Relaxed structures from a DFT study of Cr at the Σ3 (110) twist grain boundary in bcc Mo

They can include metastable forms and reference structures, such as a clean host or a free molecule. Learned potentials proposed many of the starting structures, and made any amorphous part.

A periodic cell (CrMo155), relaxed in r2SCAN with the first 24 atoms held:
156
Lattice="7.7178 5.4573 0 -7.7178 5.4573 0 -1.2939 -1.0299 29.1011" pbc="T T T"
Mo -3.859 4.106 0.008
Mo 3.859 4.106 0.008
Mo -3.859 6.834 0.008
Mo 3.859 6.834 0.008
Mo -1.278 2.285 0.075
Mo 1.276 3.164 0.08
Mo -1.278 5.014 0.075
Mo 6.44 5.014 0.075
Mo -6.442 5.892 0.08
Mo 1.276 5.893 0.08
Mo -1.278 7.742 0.075
Mo 1.276 8.621 0.08
Mo -3.873 1.317 26.81
Mo 1.288 2.204 26.816
Mo -3.873 4.046 26.81
Mo 3.845 4.046 26.81
Mo -6.43 4.932 26.816
Mo 1.288 4.933 26.816
Mo -3.873 6.774 26.81
Mo 1.288 7.661 26.816
Mo -1.293 0.379 26.88
Mo -1.293 3.108 26.88
Mo -1.293 5.836 26.88
Mo -1.293 8.565 26.88
Mo 0 1.361 2.289
Mo 2.575 2.276 2.275
Mo -2.573 3.18 2.275
Mo 0 4.09 2.289
Mo -5.143 5.005 2.276
Mo 2.575 5.005 2.275
Mo -2.573 5.908 2.275
Mo 5.144 5.908 2.275
Mo 0 6.818 2.289
Mo 2.575 7.733 2.275
Mo -2.573 8.637 2.275
Mo 0 9.547 2.289
Mo -1.287 2.275 4.506
Mo 1.288 3.179 4.505
Mo -3.859 4.091 4.501
Mo 3.859 4.091 4.501
Mo -1.287 5.003 4.506
Mo 6.43 5.003 4.506
Mo -6.43 5.907 4.505
Mo 1.288 5.907 4.505
Mo -3.859 6.82 4.501
Mo 3.859 6.82 4.5
Mo -1.287 7.732 4.506
Mo 1.288 8.636 4.505
Mo 0 1.362 6.737
Mo 2.575 2.271 6.738
Mo -2.576 3.182 6.736
Mo 0 4.091 6.737
Mo -5.142 4.999 6.738
Mo 2.575 4.999 6.738
Mo -2.576 5.911 6.736
Mo 5.142 5.911 6.737
Mo 0 6.82 6.737
Mo 2.575 7.728 6.738
Mo -2.576 8.64 6.737
Mo 0 9.548 6.737
Mo -1.288 2.274 8.969
Mo 1.287 3.178 8.968
Mo -3.86 4.091 8.974
Mo 3.858 4.09 8.974
Mo -1.289 5.003 8.969
Mo 6.429 5.003 8.969
Mo -6.431 5.907 8.968
Mo 1.287 5.907 8.968
Mo -3.86 6.819 8.974
Mo 3.858 6.819 8.973
Mo -1.288 7.732 8.969
Mo 1.287 8.636 8.968
Mo 0.001 1.364 11.186
Mo 2.573 2.273 11.2
Mo -2.575 3.177 11.198
Mo -0.001 4.092 11.186
Mo -5.145 5.002 11.2
Mo 2.572 5.002 11.199
Mo -2.575 5.906 11.2
Mo 5.142 5.906 11.198
Mo -0.003 6.82 11.186
Mo 2.573 7.731 11.198
Mo -2.576 8.635 11.2
Mo -0.001 9.549 11.187
Mo -1.275 2.289 13.392
Mo 1.279 3.168 13.401
Mo -1.279 5.018 13.395
Mo 6.443 5.021 13.391
Mo -6.435 5.896 13.405
Mo 1.275 5.897 13.396
Mo -1.283 7.747 13.4
Mo 1.274 8.622 13.395
Mo -3.86 4.079 13.467
Mo 3.858 4.076 13.466
Mo -3.859 6.806 13.468
Mo 3.858 6.806 13.463
Mo 0 1.313 15.692
Mo -0.004 4.043 15.693
Mo -0.008 6.774 15.692
Mo -0.003 9.501 15.69
Mo -2.586 2.22 15.754
Mo -5.141 3.112 15.76
Mo 2.585 3.093 15.777
Mo 5.133 4.94 15.754
Mo -2.592 4.959 15.769
Mo -5.125 5.84 15.789
Mo 2.577 5.831 15.761
Mo -2.6 7.67 15.782
Mo -1.289 0.389 17.946
Mo 1.303 2.207 17.948
Mo -1.29 3.122 17.947
Mo 1.281 4.94 17.947
Mo -6.428 4.952 17.949
Mo -1.313 5.856 17.948
Mo 1.279 7.673 17.946
Mo -1.3 8.567 17.949
Mo 3.855 4.003 17.96
Mo -3.861 4.054 17.959
Cr -3.862 6.755 17.962
Mo 3.856 6.757 17.956
Mo -5.138 5.856 20.142
Mo -2.587 7.662 20.143
Mo -0.003 1.302 20.156
Mo -2.576 2.217 20.162
Mo -5.151 3.121 20.162
Mo 2.574 3.106 20.152
Mo -0.006 4.031 20.154
Mo 5.142 4.94 20.163
Mo -2.582 4.954 20.152
Mo 2.567 5.844 20.162
Mo -0.01 6.759 20.156
Mo -0.006 9.488 20.158
Mo -1.291 0.391 22.398
Mo -3.863 1.304 22.392
Mo 1.279 2.206 22.389
Mo -1.292 3.122 22.395
Mo -3.864 4.035 22.39
Mo 3.856 4.03 22.39
Mo -6.439 4.937 22.39
Mo 1.279 4.934 22.389
Mo -1.292 5.85 22.395
Mo -3.863 6.761 22.388
Mo 1.278 7.665 22.391
Mo -1.292 8.576 22.397
Mo -0.008 1.304 24.614
Mo -2.577 2.207 24.615
Mo -5.153 3.122 24.604
Mo 2.565 3.122 24.604
Mo -7.726 4.032 24.615
Mo -0.008 4.032 24.614
Mo -2.577 4.936 24.615
Mo 5.142 4.935 24.615
Mo -5.153 5.851 24.604
Mo 2.565 5.85 24.604
Mo -0.008 6.761 24.614
Mo -2.576 7.664 24.615

A periodic cell (CrMo155, net moment 1.3 μB), relaxed in r2SCAN with the first 24 atoms held:
156
Lattice="7.7178 5.4573 0 -7.7178 5.4573 0 -1.2939 -1.0299 29.1011" pbc="T T T"
Mo -3.859 4.106 0.008
Mo 3.859 4.106 0.008
Mo -3.859 6.834 0.008
Mo 3.859 6.834 0.008
Mo -1.278 2.285 0.075
Mo 1.276 3.164 0.08
Mo -1.278 5.014 0.075
Mo 6.44 5.014 0.075
Mo -6.442 5.892 0.08
Mo 1.276 5.893 0.08
Mo -1.278 7.742 0.075
Mo 1.276 8.621 0.08
Mo -3.873 1.317 26.81
Mo 1.288 2.204 26.816
Mo -3.873 4.046 26.81
Mo 3.845 4.046 26.81
Mo -6.43 4.932 26.816
Mo 1.288 4.933 26.816
Mo -3.873 6.774 26.81
Mo 1.288 7.661 26.816
Mo -1.293 0.379 26.88
Mo -1.293 3.108 26.88
Mo -1.293 5.836 26.88
Mo -1.293 8.565 26.88
Mo 0 1.365 2.288
Mo 2.574 2.28 2.275
Mo -2.574 3.183 2.275
Mo -0.001 4.093 2.288
Mo -5.144 5.008 2.274
Mo 2.574 5.008 2.275
Mo -2.575 5.912 2.275
Mo 5.143 5.912 2.275
Mo -0.001 6.822 2.288
Mo 2.574 7.737 2.275
Mo -2.574 8.641 2.274
Mo -0.001 9.551 2.288
Mo -1.289 2.282 4.505
Mo 1.286 3.186 4.504
Mo -3.86 4.098 4.499
Mo 3.858 4.098 4.5
Mo -1.289 5.011 4.505
Mo 6.429 5.01 4.505
Mo -6.431 5.914 4.504
Mo 1.286 5.914 4.504
Mo -3.86 6.827 4.499
Mo 3.857 6.827 4.499
Mo -1.289 7.739 4.505
Mo 1.286 8.643 4.504
Mo -0.003 1.372 6.736
Mo 2.573 2.281 6.737
Mo -2.578 3.192 6.734
Mo -0.003 4.101 6.735
Mo -5.145 5.01 6.736
Mo 2.573 5.01 6.736
Mo -2.578 5.922 6.734
Mo 5.14 5.921 6.735
Mo -0.003 6.83 6.736
Mo 2.573 7.738 6.736
Mo -2.578 8.649 6.734
Mo -0.002 9.559 6.736
Mo -1.291 2.287 8.968
Mo 1.284 3.192 8.964
Mo -3.863 4.103 8.969
Mo 3.855 4.104 8.971
Mo -1.292 5.016 8.965
Mo 6.427 5.016 8.966
Mo -6.434 5.921 8.967
Mo 1.283 5.919 8.965
Mo -3.863 6.833 8.971
Mo 3.855 6.832 8.971
Mo -1.291 7.746 8.966
Mo 1.284 8.65 8.965
Mo -0.004 1.38 11.184
Mo 2.568 2.287 11.196
Mo -2.58 3.192 11.194
Mo -0.006 4.106 11.183
Mo -5.149 5.018 11.196
Mo 2.568 5.015 11.196
Mo -2.579 5.922 11.192
Mo 5.14 5.924 11.198
Mo -0.004 6.838 11.18
Mo 2.568 7.746 11.194
Mo -2.577 8.654 11.197
Mo -0.003 9.569 11.186
Mo -1.272 2.304 13.408
Mo 1.269 3.183 13.399
Mo -3.863 4.088 13.45
Mo -1.282 5.038 13.383
Mo 6.441 5.051 13.401
Mo -6.454 5.927 13.416
Mo 1.273 5.915 13.39
Mo -1.281 7.768 13.385
Mo 1.272 8.649 13.393
Mo 3.855 4.088 13.453
Mo -3.865 6.817 13.453
Mo 3.855 6.818 13.455
Cr -0.011 1.309 15.694
Mo -2.582 2.2 15.74
Mo 2.553 3.078 15.748
Mo -0.01 4.037 15.684
Mo -2.587 4.929 15.742
Mo 5.141 4.937 15.742
Mo -5.149 5.817 15.749
Mo -0.008 6.766 15.682
Mo -2.591 7.661 15.743
Mo -0.005 9.494 15.685
Mo -5.145 3.09 15.753
Mo 2.573 5.818 15.751
Mo -1.291 0.382 17.934
Mo 1.272 2.199 17.932
Mo -1.284 3.095 17.926
Mo -3.865 4.016 17.949
Mo 3.851 4.016 17.949
Mo -6.45 4.945 17.927
Mo 1.273 4.932 17.938
Mo -1.294 5.837 17.94
Mo -3.867 6.745 17.95
Mo 1.277 7.661 17.94
Mo -1.291 8.565 17.939
Mo 3.854 6.745 17.95
Mo -0.009 1.293 20.153
Mo -2.577 2.206 20.16
Mo -5.156 3.112 20.158
Mo 2.563 3.109 20.16
Mo -0.009 4.021 20.153
Mo -2.575 4.931 20.159
Mo 5.141 4.934 20.162
Mo -5.154 5.837 20.159
Mo 2.564 5.838 20.16
Mo -0.009 6.751 20.156
Mo -2.579 7.663 20.161
Mo -0.009 9.48 20.153
Mo -1.293 0.385 22.396
Mo -3.865 1.298 22.39
Mo 1.275 2.202 22.39
Mo -1.293 3.114 22.398
Mo -3.865 4.027 22.392
Mo 3.852 4.027 22.392
Mo -6.442 4.931 22.391
Mo 1.276 4.93 22.391
Mo -1.293 5.843 22.397
Mo -3.865 6.755 22.39
Mo 1.276 7.659 22.391
Mo -1.294 8.572 22.397
Mo -0.009 1.301 24.615
Mo -2.577 2.203 24.616
Mo -5.153 3.118 24.604
Mo 2.564 3.119 24.604
Mo -7.726 4.03 24.616
Mo -0.009 4.029 24.616
Mo -2.578 4.932 24.615
Mo 5.14 4.932 24.615
Mo -5.154 5.848 24.605
Mo 2.564 5.848 24.605
Mo -0.009 6.758 24.615
Mo -2.577 7.661 24.616

A periodic cell (CrMo155), relaxed in r2SCAN with the first 24 atoms held:
156
Lattice="7.7178 5.4573 0 -7.7178 5.4573 0 -1.2939 -1.0299 29.1011" pbc="T T T"
Mo -3.859 4.106 0.008
Mo 3.859 4.106 0.008
Mo -3.859 6.834 0.008
Mo 3.859 6.834 0.008
Mo -1.278 2.285 0.075
Mo 1.276 3.164 0.08
Mo -1.278 5.014 0.075
Mo 6.44 5.014 0.075
Mo -6.442 5.892 0.08
Mo 1.276 5.893 0.08
Mo -1.278 7.742 0.075
Mo 1.276 8.621 0.08
Mo -3.873 1.317 26.81
Mo 1.288 2.204 26.816
Mo -3.873 4.046 26.81
Mo 3.845 4.046 26.81
Mo -6.43 4.932 26.816
Mo 1.288 4.933 26.816
Mo -3.873 6.774 26.81
Mo 1.288 7.661 26.816
Mo -1.293 0.379 26.88
Mo -1.293 3.108 26.88
Mo -1.293 5.836 26.88
Mo -1.293 8.565 26.88
Mo 0 1.362 2.289
Mo 2.575 2.277 2.275
Mo -2.574 3.181 2.275
Mo 0 4.091 2.288
Mo -5.143 5.006 2.275
Mo 2.574 5.006 2.275
Mo -2.574 5.91 2.275
Mo 5.144 5.91 2.275
Mo 0 6.82 2.289
Mo 2.575 7.734 2.275
Mo -2.574 8.638 2.275
Mo 0 9.548 2.288
Mo -1.288 2.277 4.506
Mo 1.287 3.181 4.505
Mo -3.859 4.093 4.5
Mo 3.858 4.093 4.5
Mo -1.288 5.005 4.506
Mo 6.429 5.005 4.506
Mo -6.431 5.91 4.505
Mo 1.287 5.909 4.505
Mo -3.859 6.822 4.5
Mo 3.858 6.822 4.5
Mo -1.288 7.734 4.506
Mo 1.287 8.638 4.505
Mo -0.002 1.365 6.737
Mo 2.574 2.274 6.738
Mo -2.577 3.185 6.736
Mo -0.002 4.094 6.737
Mo -5.144 5.003 6.738
Mo 2.574 5.003 6.738
Mo -2.577 5.914 6.736
Mo 5.141 5.914 6.736
Mo -0.002 6.823 6.737
Mo 2.574 7.731 6.738
Mo -2.577 8.643 6.736
Mo -0.002 9.552 6.737
Mo -1.29 2.278 8.969
Mo 1.285 3.183 8.967
Mo -3.862 4.095 8.973
Mo 3.856 4.095 8.973
Mo -1.291 5.007 8.968
Mo 6.427 5.008 8.969
Mo -6.433 5.911 8.968
Mo 1.285 5.911 8.967
Mo -3.862 6.823 8.974
Mo 3.856 6.824 8.973
Mo -1.29 7.737 8.969
Mo 1.285 8.64 8.968
Mo -0.003 1.368 11.186
Mo 2.57 2.278 11.198
Mo -2.578 3.183 11.198
Mo -0.004 4.097 11.184
Mo -5.148 5.006 11.2
Mo 2.57 5.007 11.197
Mo -2.578 5.911 11.198
Mo 5.141 5.912 11.198
Mo -0.003 6.826 11.184
Mo 2.57 7.736 11.198
Mo -2.577 8.641 11.198
Mo -0.002 9.556 11.187
Mo -1.279 2.297 13.393
Mo 1.273 3.173 13.396
Mo -1.281 5.026 13.392
Mo 6.443 5.027 13.398
Mo -6.437 5.903 13.406
Mo 1.272 5.901 13.395
Mo -1.28 7.758 13.393
Mo 1.272 8.629 13.402
Mo -3.865 4.083 13.467
Mo 3.856 4.082 13.461
Mo -3.863 6.81 13.461
Mo 3.854 6.811 13.465
Mo 0.001 1.3 15.707
Mo -0.004 4.038 15.692
Mo -0.004 6.773 15.692
Mo 0.009 9.504 15.714
Mo -2.586 2.212 15.757
Mo -5.151 3.117 15.775
Mo 2.573 3.094 15.76
Mo -2.591 4.943 15.755
Mo 5.134 4.939 15.755
Mo -5.159 5.815 15.792
Mo 2.573 5.833 15.761
Mo -2.589 7.668 15.751
Mo -1.263 0.377 17.945
Mo 1.279 2.187 17.948
Mo -1.289 3.112 17.947
Mo 1.279 4.94 17.946
Mo -1.29 5.844 17.947
Mo 1.279 7.696 17.949
Mo -1.278 8.58 17.948
Mo -3.884 4.032 17.96
Mo 3.855 4.024 17.957
Cr -6.436 4.941 17.958
Mo -3.874 6.745 17.96
Mo 3.854 6.757 17.957
Mo 0.002 1.288 20.146
Mo -5.164 5.834 20.144
Mo 0.006 9.494 20.138
Mo -2.574 2.211 20.161
Mo -5.159 3.126 20.153
Mo 2.565 3.111 20.162
Mo -0.005 4.026 20.156
Mo -2.578 4.941 20.164
Mo 5.147 4.941 20.162
Mo 2.565 5.846 20.162
Mo -0.005 6.76 20.157
Mo -2.575 7.669 20.165
Mo -1.29 0.388 22.396
Mo -3.865 1.304 22.389
Mo 1.279 2.203 22.39
Mo -1.289 3.116 22.395
Mo -3.864 4.032 22.39
Mo 3.855 4.031 22.392
Mo -6.44 4.934 22.388
Mo 1.278 4.934 22.391
Mo -1.291 5.847 22.398
Mo -3.864 6.759 22.392
Mo 1.277 7.665 22.39
Mo -1.291 8.576 22.397
Mo -0.008 1.302 24.615
Mo -2.577 2.205 24.614
Mo -5.153 3.121 24.604
Mo 2.565 3.121 24.605
Mo -7.726 4.031 24.615
Mo -0.008 4.031 24.615
Mo -2.576 4.934 24.615
Mo 5.141 4.935 24.614
Mo -5.153 5.85 24.604
Mo 2.565 5.85 24.604
Mo -0.008 6.76 24.615
Mo -2.577 7.663 24.615

A periodic cell (CrMo155), relaxed in r2SCAN with the first 24 atoms held:
156
Lattice="7.7178 5.4573 0 -7.7178 5.4573 0 -1.2939 -1.0299 29.1011" pbc="T T T"
Mo -3.859 4.106 0.008
Mo 3.859 4.106 0.008
Mo -3.859 6.834 0.008
Mo 3.859 6.834 0.008
Mo -1.278 2.285 0.075
Mo 1.276 3.164 0.08
Mo -1.278 5.014 0.075
Mo 6.44 5.014 0.075
Mo -6.442 5.892 0.08
Mo 1.276 5.893 0.08
Mo -1.278 7.742 0.075
Mo 1.276 8.621 0.08
Mo -3.873 1.317 26.81
Mo 1.288 2.204 26.816
Mo -3.873 4.046 26.81
Mo 3.845 4.046 26.81
Mo -6.43 4.932 26.816
Mo 1.288 4.933 26.816
Mo -3.873 6.774 26.81
Mo 1.288 7.661 26.816
Mo -1.293 0.379 26.88
Mo -1.293 3.108 26.88
Mo -1.293 5.836 26.88
Mo -1.293 8.565 26.88
Mo 0 1.361 2.288
Mo 2.575 2.276 2.275
Mo -2.573 3.18 2.275
Mo 0 4.09 2.288
Mo -5.143 5.005 2.275
Mo 2.575 5.005 2.275
Mo -2.573 5.908 2.275
Mo 5.144 5.908 2.275
Mo 0 6.819 2.288
Mo 2.575 7.733 2.275
Mo -2.573 8.637 2.275
Mo 0 9.547 2.289
Mo -1.287 2.275 4.506
Mo 1.288 3.179 4.505
Mo -3.858 4.091 4.5
Mo 3.859 4.091 4.5
Mo -1.287 5.004 4.506
Mo 6.431 5.004 4.506
Mo -6.43 5.908 4.505
Mo 1.288 5.907 4.505
Mo -3.858 6.82 4.5
Mo 3.859 6.82 4.5
Mo -1.287 7.732 4.506
Mo 1.288 8.636 4.505
Mo 0 1.363 6.737
Mo 2.576 2.271 6.738
Mo -2.576 3.183 6.736
Mo 0 4.091 6.737
Mo -5.142 5 6.738
Mo 2.575 5 6.738
Mo -2.576 5.911 6.736
Mo 5.142 5.911 6.736
Mo 0 6.82 6.737
Mo 2.575 7.729 6.738
Mo -2.576 8.64 6.736
Mo 0 9.549 6.737
Mo -1.288 2.275 8.969
Mo 1.287 3.179 8.968
Mo -3.859 4.091 8.974
Mo 3.858 4.091 8.974
Mo -1.288 5.003 8.969
Mo 6.43 5.004 8.968
Mo -6.43 5.908 8.967
Mo 1.287 5.907 8.968
Mo -3.859 6.82 8.974
Mo 3.858 6.819 8.973
Mo -1.288 7.732 8.969
Mo 1.287 8.636 8.968
Mo 0 1.364 11.184
Mo 2.574 2.274 11.199
Mo -2.575 3.178 11.198
Mo -0.001 4.093 11.186
Mo -5.144 5.002 11.198
Mo 2.573 5.002 11.198
Mo -2.575 5.908 11.2
Mo 5.143 5.907 11.198
Mo -0.001 6.82 11.187
Mo 2.573 7.73 11.198
Mo -2.575 8.635 11.198
Mo -0.001 9.549 11.184
Mo -1.274 2.292 13.392
Mo 1.276 3.169 13.398
Mo -1.282 5.019 13.401
Mo 6.444 5.02 13.391
Mo -6.439 5.896 13.397
Mo 1.273 5.896 13.402
Mo -1.275 7.75 13.397
Mo 1.278 8.622 13.397
Mo -3.856 4.078 13.462
Mo 3.86 4.075 13.465
Mo -3.857 6.805 13.467
Mo 3.86 6.806 13.461
Mo -0.004 1.317 15.691
Mo -0.011 4.054 15.708
Mo -0.017 6.765 15.714
Mo -0.003 9.497 15.692
Mo -2.583 2.223 15.754
Mo -5.139 3.106 15.758
Mo 2.577 3.106 15.764
Mo 5.136 4.943 15.755
Mo -2.57 4.959 15.785
Mo -5.136 5.833 15.763
Mo 2.574 5.836 15.763
Mo -2.575 7.658 15.769
Mo -1.288 0.39 17.946
Mo 1.279 2.219 17.948
Mo -1.289 3.144 17.949
Mo -6.438 4.944 17.947
Mo 1.253 4.953 17.945
Mo 1.268 7.665 17.948
Mo -1.288 8.548 17.949
Mo -3.85 4.037 17.96
Mo 3.858 4.025 17.958
Cr -1.291 5.847 17.959
Mo -3.839 6.749 17.96
Mo 3.855 6.757 17.957
Mo -0.014 4.042 20.146
Mo -2.562 4.953 20.145
Mo -0.018 6.75 20.138
Mo -0.007 1.304 20.156
Mo -2.574 2.218 20.163
Mo -5.152 3.117 20.164
Mo 2.566 3.119 20.16
Mo 5.145 4.941 20.162
Mo -5.149 5.846 20.163
Mo 2.562 5.846 20.161
Mo -2.568 7.661 20.154
Mo -0.007 9.484 20.157
Mo -1.291 0.391 22.398
Mo -3.864 1.304 22.392
Mo 1.276 2.21 22.389
Mo -1.293 3.122 22.396
Mo -3.863 4.033 22.392
Mo 3.856 4.031 22.39
Mo -6.44 4.936 22.392
Mo 1.276 4.937 22.389
Mo -1.291 5.849 22.395
Mo -3.862 6.76 22.39
Mo 1.277 7.664 22.39
Mo -1.29 8.575 22.396
Mo -0.008 1.304 24.615
Mo -2.577 2.207 24.615
Mo -5.153 3.122 24.604
Mo 2.565 3.122 24.604
Mo -7.726 4.032 24.615
Mo -0.008 4.033 24.615
Mo -2.577 4.935 24.615
Mo 5.141 4.935 24.615
Mo -5.153 5.851 24.604
Mo 2.565 5.85 24.604
Mo -0.008 6.761 24.615
Mo -2.577 7.664 24.615

A periodic cell (CrMo155), relaxed in r2SCAN with the first 24 atoms held:
156
Lattice="7.7178 5.4573 0 -7.7178 5.4573 0 -1.2939 -1.0299 29.1011" pbc="T T T"
Mo -3.859 4.106 0.008
Mo 3.859 4.106 0.008
Mo -3.859 6.834 0.008
Mo 3.859 6.834 0.008
Mo -1.278 2.285 0.075
Mo 1.276 3.164 0.08
Mo -1.278 5.014 0.075
Mo 6.44 5.014 0.075
Mo -6.442 5.892 0.08
Mo 1.276 5.893 0.08
Mo -1.278 7.742 0.075
Mo 1.276 8.621 0.08
Mo -3.873 1.317 26.81
Mo 1.288 2.204 26.816
Mo -3.873 4.046 26.81
Mo 3.845 4.046 26.81
Mo -6.43 4.932 26.816
Mo 1.288 4.933 26.816
Mo -3.873 6.774 26.81
Mo 1.288 7.661 26.816
Mo -1.293 0.379 26.88
Mo -1.293 3.108 26.88
Mo -1.293 5.836 26.88
Mo -1.293 8.565 26.88
Mo 0 1.362 2.289
Mo 2.575 2.277 2.275
Mo -2.573 3.181 2.275
Mo 0.001 4.091 2.288
Mo -5.143 5.005 2.275
Mo 2.575 5.006 2.275
Mo -2.573 5.909 2.275
Mo 5.144 5.909 2.275
Mo 0 6.819 2.289
Mo 2.575 7.734 2.275
Mo -2.573 8.638 2.275
Mo 0 9.548 2.288
Mo -1.287 2.277 4.506
Mo 1.288 3.181 4.505
Mo -3.858 4.093 4.5
Mo 3.859 4.093 4.5
Mo -1.287 5.005 4.506
Mo 6.43 5.005 4.506
Mo -6.43 5.909 4.505
Mo 1.288 5.91 4.505
Mo -3.859 6.822 4.5
Mo 3.859 6.822 4.5
Mo -1.287 7.734 4.506
Mo 1.288 8.638 4.505
Mo 0 1.365 6.735
Mo 2.576 2.273 6.737
Mo -2.575 3.187 6.736
Mo -0.001 4.094 6.735
Mo -5.141 5.004 6.738
Mo 2.575 5.002 6.736
Mo -2.576 5.914 6.737
Mo 5.142 5.914 6.734
Mo -0.001 6.821 6.737
Mo 2.577 7.733 6.739
Mo -2.577 8.64 6.736
Mo -0.002 9.549 6.738
Mo -1.29 2.282 8.964
Mo 1.287 3.182 8.961
Mo -3.852 4.105 8.98
Mo 3.859 4.091 8.969
Mo -1.301 5.016 8.982
Mo 6.428 5.005 8.965
Mo -6.427 5.91 8.964
Mo 1.283 5.91 8.962
Mo -3.848 6.814 8.987
Mo 3.859 6.825 8.97
Mo -1.296 7.725 8.973
Mo 1.287 8.64 8.965
Mo -0.002 1.368 11.173
Mo 2.584 2.269 11.185
Mo -2.576 3.207 11.184
Mo -0.014 4.105 11.169
Mo -5.119 5.015 11.187
Mo 2.572 5.006 11.185
Cr -2.573 5.91 11.174
Mo 5.142 5.91 11.186
Mo -0.024 6.818 11.17
Mo 2.573 7.737 11.185
Mo -2.577 8.612 11.183
Mo -0.004 9.55 11.172
Mo -1.294 5.038 13.342
Mo -1.28 2.303 13.373
Mo 1.273 3.173 13.38
Mo -3.854 4.092 13.427
Mo 3.858 4.077 13.442
Mo 6.437 5.021 13.372
Mo -6.44 5.904 13.376
Mo 1.271 5.899 13.376
Mo -3.846 6.803 13.419
Mo 3.858 6.811 13.442
Mo -1.287 7.737 13.358
Mo 1.275 8.63 13.374
Mo -0.005 1.312 15.672
Mo -2.588 2.214 15.735
Mo -5.143 3.102 15.741
Mo 2.574 3.099 15.74
Mo -0.006 4.04 15.672
Mo -2.58 4.941 15.725
Mo 5.129 4.943 15.736
Mo -5.139 5.829 15.736
Mo 2.573 5.83 15.742
Mo -0.008 6.768 15.666
Mo -2.589 7.672 15.73
Mo -0.007 9.497 15.668
Mo -1.29 0.387 17.935
Mo 1.279 2.211 17.934
Mo -1.29 3.115 17.934
Mo -3.863 4.026 17.944
Mo 3.854 4.025 17.946
Mo -6.439 4.941 17.934
Mo 1.278 4.941 17.934
Mo -1.291 5.845 17.932
Mo -3.862 6.752 17.943
Mo 3.854 6.754 17.946
Mo 1.277 7.669 17.934
Mo -1.29 8.572 17.934
Mo -0.007 1.3 20.153
Mo -2.575 2.212 20.159
Mo -5.152 3.116 20.158
Mo 2.566 3.115 20.158
Mo -0.007 4.029 20.152
Mo -2.575 4.941 20.159
Mo 5.142 4.941 20.159
Mo -5.152 5.844 20.158
Mo 2.565 5.844 20.158
Mo -0.007 6.757 20.152
Mo -2.576 7.669 20.159
Mo -0.007 9.485 20.152
Mo -1.292 0.39 22.396
Mo -3.864 1.303 22.391
Mo 1.277 2.206 22.39
Mo -1.292 3.118 22.397
Mo -3.864 4.031 22.391
Mo 3.854 4.031 22.391
Mo -6.441 4.934 22.39
Mo 1.277 4.934 22.39
Mo -1.292 5.847 22.396
Mo -3.864 6.76 22.391
Mo 1.277 7.663 22.39
Mo -1.292 8.576 22.397
Mo -0.008 1.303 24.615
Mo -2.577 2.206 24.615
Mo -5.153 3.121 24.604
Mo 2.565 3.121 24.604
Mo -7.726 4.032 24.615
Mo -0.008 4.032 24.615
Mo -2.577 4.935 24.615
Mo 5.141 4.935 24.615
Mo -5.153 5.85 24.604
Mo 2.565 5.85 24.604
Mo -0.008 6.76 24.615
Mo -2.577 7.663 24.615
